DFT results

DD-PBE0 on HSE06 geometries run on cassiterite (O2Sn), Rh at the Sn position, charge +1, spin 1, about D2h symmetry, nucleus: Sn with 6 O at 2.06 to 2.08 Å, 5.87 Å from the atom with the most spin, mean of 4 alike (remark: the isotropic part lacks core polarization) finished: a_iso(¹¹⁹Sn) = 4.43 MHz, ¹¹⁹Sn dipolar hyperfine coupling T (A∥ = a_iso + 2T) = -0.37 MHz